DFT-r2SCAN predicts that ZrTiSi4 (space group Pmmn) has a density of states within about 0.4 eV of the Fermi level of 0.245 states/eV per atom. DFT-PBE gives hexagonal CdC₆ (space group P6/mmm) (at 4.5 GPa) a volume of 13.6 Å³ per atom. SevenNet-l3i5+D3(BJ) (machine-learned potential) predicts that monoclinic NaLiAl₂O₄ (space group C2/m) (+3.6% shear strain between [001] and [010]) has an energy relative to the unstrained cell of 4.347 meV/atom and a shear stress of 4.389 GPa. vdW-DF-C09 gives rhombohedral Cd₅S₄Se (space group R3m) a hole mass (harmonic mean over directions) of 0.325 m_e.